Calculations on the gas-phase dissociative ionization e⁻ + PH2(NHtBu) → PH2 + NHtBu⁺ (rearranged) + 2 e⁻ with PBE0-D3(BJ)//ωB97X-D3(BJ) (remark: not checked against measurements) yield a thermochemical threshold energy at 0 K of 7.89 eV. Calculations on the gas-phase ion-pair dissociation e⁻ + SnClI3 → SnClI2⁺ + I⁻ + e⁻ with ωB97M-V//ωB97X-D3(BJ) (remark: not checked against measurements) yield a thermochemical threshold energy at 0 K of 7.31 eV. With CCSD(T)//ωB97X-D3(BJ), we obtain for the gas-phase dissociative electron attachment e⁻ + ZnEt(OEt) → Zn(OEt)⁻ + C2H5 (remark: not checked against measurements) a thermochemical threshold energy at 0 K of 1.36 eV. With PBE0-D3(BJ)//ωB97X-D3(BJ), we obtain for the gas-phase ion-pair formation e⁻ + Et2S2 → CH3CHSSCH2CH3⁺ + H⁻ + e⁻ (parent molecule: diethyl disulfide) (remark: not checked against measurements) a thermochemical threshold energy at 0 K of 9.71 eV. With CCSD(T)//ωB97X-D3(BJ), we obtain for the gas-phase dissociative ionization e⁻ + PO(OMe)2 → PO(OMe)⁺ + OCH3 + 2 e⁻ (remark: not checked against measurements) a thermochemical threshold energy at 0 K of 12.37 eV. Calculations on the reaction WF5(g) + e⁻ → WF4⁻(g) + F(g) with CCSD(T)//ωB97X-D3(BJ) (remark: not checked against measurements) yield a thermochemical threshold energy at 0 K of 2.49 eV. With CCSD(T)//ωB97X-D3(BJ), we obtain for the gas-phase dissociative electron attachment e⁻ + SiMe2Et → SiMeEt + CH3⁻ (remark: not checked against measurements) a thermochemical threshold energy at 0 K of 2.58 eV. With B2GP-PLYP-D3(BJ)//ωB97X-D3(BJ), we obtain for the gas-phase dissociative ionization e⁻ + HfCpBr → HfBr⁺ + Cp + 2 e⁻ (remark: not checked against measurements; a ground state's spin is unsure) a thermochemical threshold energy at 0 K of 11.68 eV. Calculations on the gas-phase dissociative ionization e⁻ + GaMe2(OSiH3) → GaMe2⁺ + SiH3O + 2 e⁻ with r2SCAN-D4//ωB97X-D3(BJ) (remark: not checked against measurements) yield a thermochemical threshold energy at 0 K of 10.72 eV. With CCSD(T)//ωB97X-D3(BJ), we obtain for the reaction WF4Cl(g) + e⁻ → WF4⁻(g) + Cl(g) (remark: not checked against measurements) a thermochemical threshold energy at 0 K of 1.07 eV. With PBE0-D3(BJ)//ωB97X-D3(BJ), we obtain for the gas-phase dissociative electron attachment e⁻ + Y(SH)2 → Y(SH)⁻ + SH (remark: not checked against measurements) a thermochemical threshold energy at 0 K of 3.04 eV. Calculations on the gas-phase dissociative electron attachment e⁻ + ZrCpBr3 → ZrBr3 + Cp⁻ with B2GP-PLYP-D3(BJ)//ωB97X-D3(BJ) (remark: not checked against measurements) yield a thermochemical threshold energy at 0 K of 2.66 eV. With B2GP-PLYP-D3(BJ)//ωB97X-D3(BJ), we obtain for the gas-phase dissociative ionization e⁻ + GeH3(NMe2) → GeH2(NMe2)⁺ + H + 2 e⁻ (remark: not checked against measurements) a thermochemical threshold energy at 0 K of 9.64 eV. With B2GP-PLYP-D3(BJ)//ωB97X-D3(BJ), we obtain for the gas-phase dissociative electron attachment e⁻ + Ta(allyl)Cl4 → TaCl4⁻ + allyl (remark: not checked against measurements; a ground state's spin is unsure) a thermochemical threshold energy at 0 K of 0.33 eV. With r2SCAN-D4//ωB97X-D3(BJ), we obtain for the gas-phase dissociative ionization e⁻ + StBu → tBu + S⁺ + 2 e⁻ (parent molecule: tert-butanethiyl radical) (remark: not checked against measurements) a thermochemical threshold energy at 0 K of 13.18 eV. Calculations on the gas-phase dissociative electron attachment e⁻ + Bi(OMe)3 → Bi(OMe)2 + OCH3⁻ with PBE0-D3(BJ)//ωB97X-D3(BJ) (remark: not checked against measurements) yield a thermochemical threshold energy at 0 K of 1.24 eV. Calculations on dissociative ionization of gaseous Zn(OAc) by electron impact yielding Zn⁺ + OAc + 2 e⁻ with ωB97M-V//ωB97X-D3(BJ) (remark: not checked against measurements) yield a thermochemical threshold energy at 0 K of 11.52 eV. Calculations on the gas-phase dissociative ionization e⁻ + MoCl(OEt) → MoCl + OEt⁺ (rearranged) + 2 e⁻ with CCSD(T)//ωB97X-D3(BJ) (remark: not checked against measurements) yield a thermochemical threshold energy at 0 K of 10.00 eV. With r2SCAN-D4//ωB97X-D3(BJ), we obtain for the gas-phase dissociative ionization e⁻ + SrF2 → SrF + F⁺ + 2 e⁻ (remark: not checked against measurements) a thermochemical threshold energy at 0 K of 23.42 eV. Calculations on the gas-phase dissociative ionization e⁻ + Ge(O)Me → GeO + CH3⁺ + 2 e⁻ with ωB97M-V//ωB97X-D3(BJ) (remark: not checked against measurements) yield a thermochemical threshold energy at 0 K of 10.25 eV. With r2SCAN-D4//ωB97X-D3(BJ), we obtain for dissociative electron attachment to gas-phase (SiF3)2O forming SiF3⁻ and SiF3O (parent molecule: hexafluorodisiloxane) (remark: not checked against measurements) a thermochemical threshold energy at 0 K of 4.00 eV. With B2GP-PLYP-D3(BJ)//ωB97X-D3(BJ), we obtain for the dissociative (e,2e) reaction of gas-phase SbH2F leading to neutral SbHF and the H⁺ ion (remark: not checked against measurements) a thermochemical threshold energy at 0 K of 16.23 eV. Calculations on electron-impact ion-pair formation from gas-phase ZrCl2(OH)2 yielding ZrCl2(OH)⁺ and OH⁻ with CCSD(T)//ωB97X-D3(BJ) (remark: not checked against measurements) yield a thermochemical threshold energy at 0 K of 11.08 eV. With PBE0-D3(BJ)//ωB97X-D3(BJ), we obtain for the gas-phase dissociative electron attachment e⁻ + SiF4(NMe3) → SiF3(NMe3)⁻ (as loosely held pieces) + F (remark: not checked against measurements) a thermochemical threshold energy at 0 K of 4.71 eV.